DFT results

cubic AuCo$_4$Hf (space group No. 216) / r2SCAN / ε″ (interband, 3 eV) 16 / ε″ (interband, 5 eV) 10